Calculated properties

We ran r²SCAN on an O atom (bonded to 3 In and 1 Zn at 1.90 to 2.24 Å) in low-density amorphous InGaZnO4 (4.75 g/cm³) (defect-free, quenched sample 6) (remark: such values missed their lab check; a learned potential made the glass) and found that its ¹⁷O QCC (C_Q) is 1.86 MHz and its asymmetry parameter η of the electric field gradient tensor is 0.41.